DFT results

Mo(c-CCHCHCHCHCH)(C6H6)* → Mo(C6H6)* + c-CCHCHCHCHCH* on Mo(110)
functional: rev-vdW-DF2
remark: this method missed its lab check; the barrier may be too low, as DFT didn't follow the whole path; the barrier may be far too high, as the path may not begin at the reactant's lowest pose
activation barrier from the adsorbed reactant: 1.02 eV

SiCl3CH3* → SiCl2CH3* + Cl* on the Si-terminated NiSi2(111) surface
functional: rev-vdW-DF2
remark: this method missed its lab check
activation barrier from the adsorbed reactant: 0.65 eV
energy of the transition state relative to the gas-phase reactant: 0.24 eV

SiH3N(CH3)2* → SiH2N(CH3)2* + H* on the Si-terminated CoSi2(111) surface
functional: r2SCAN+rVV10//rev-vdW-DF2
remark: the same calculation in rev-vdW-DF2 missed its lab check; the saddle is mainly another motion than the bond's breaking
activation barrier from the adsorbed reactant: 0.33 eV
energy of the transition state relative to the gas-phase reactant: -0.82 eV

CH3NH* → CH3* + NH* on Al-terminated RuAl(100)
functional: RPBE//rev-vdW-DF2
activation barrier from the adsorbed reactant: 2.32 eV

the reaction B2* → 2 B* on Si-terminated C54-TiSi2(111)
functional: rev-vdW-DF2
remark: this method missed its lab check; the saddle has no imaginary mode on a rigid slab; the surface itself rearranges; the barrier may be too low, as DFT didn't follow the whole path
activation barrier from the adsorbed reactant: 1.56 eV

surface reaction Mo(OH)Cl4(a) → MoOCl4(a) + H(a) on the Si termination of hexagonal MoSi2(10-11)
functional: optB88-vdW//rev-vdW-DF2
remark: the same calculation in rev-vdW-DF2 missed its lab check; the surface itself rearranges
activation barrier from the adsorbed reactant: 0.95 eV

*Al(N(CH3)2)3Cl → *Al(N(CH3)2)3 + *Cl on RhAl(110) (Al/Rh termination)
functional: r2SCAN+rVV10//rev-vdW-DF2
remark: the same calculation in rev-vdW-DF2 missed its lab check
activation barrier from the adsorbed reactant: 1.02 eV

HCHO(ads) → HCO(ads) + H(ads) on CoSi(100) with mixed Co/Si termination
functional: optB88-vdW//rev-vdW-DF2
remark: the same calculation in rev-vdW-DF2 missed its lab check
activation barrier from the adsorbed reactant: 0.46 eV
energy of the transition state relative to the gas-phase reactant: -0.99 eV

Mo(HF)(NH)* → Mo(NH)* + HF* on the Mo/N-terminated β-Mo2N(001) surface
functional: optB88-vdW//rev-vdW-DF2
remark: the same calculation in rev-vdW-DF2 missed its lab check
activation barrier from the adsorbed reactant: 0.35 eV

dissociation of adsorbed SiHF3 into adsorbed SiHF2 and F on Ir(111)
functional: optB88-vdW//rev-vdW-DF2
remark: the same calculation in rev-vdW-DF2 missed its lab check; it probably has a faster way to split
activation barrier from the adsorbed reactant: 1.03 eV
energy of the transition state relative to the gas-phase reactant: 0.74 eV

surface reaction Ta(NH2)Br5(ads) → Ta(HBr)(NH)Br4(ads) on N-terminated ε-TaN(10-11)
functional: RPBE//rev-vdW-DF2
remark: the barrier may be far too high, as the path may not begin at the reactant's lowest pose
activation barrier from the adsorbed reactant: 1.73 eV

the reaction C2H5* → CH3* + CH2* on N/Ti-terminated TiN(100)
functional: r2SCAN+rVV10//rev-vdW-DF2
remark: the same calculation in rev-vdW-DF2 missed its lab check
activation barrier from the adsorbed reactant: 2.61 eV